Task: estimate the r2SCAN+rVV10 result for magnesium-doped wurtzite BeO (41.7% of cation sites) (zero stress, one Be28Mg20O48 SQS supercell, coherent switching path through the planar layered-hexagonal structure).
Answer: P_sp (half the switching charge along c) 93.7 μC/cm2, anion switching displacement relative to the cations (mean) 1.020 Å and effective charge per anion over the polarization reversal path -2.00 e

Task: estimate the DFT-PBEsol result for Ga/Gd co-substituted wurtzite AlN with cation-site fractions of 4.17% Ga and 4.17% Gd (zero stress, one Al44Ga2Gd2N48 SQS supercell, coherent switching path through the planar layered-hexagonal structure).
Answer: P_sp (half the switching charge along c) 130.5 μC/cm2

Task: estimate the DFT (r2SCAN) result for wurtzite-type Zn0.67Mg0.33O containing Ga at 4.17% of cation sites and charge-balancing cation vacancies at 2.08% of cation sites (zero stress, one Zn29Mg16Ga2O48 SQS supercell, coherent switching path through the planar layered-hexagonal structure).
Answer: P_sp (half the switching charge along c) 81.2 μC/cm2

Q: What does DFT (r2SCAN) give for B/Y co-substituted wurtzite AlN with cation-site fractions of 8.33% B and 8.33% Y (zero stress, one Al40B4Y4N48 SQS supercell, coherent switching path through the planar layered-hexagonal structure)?
A: The P_sp (half the switching charge along c) is 130.9 μC/cm2.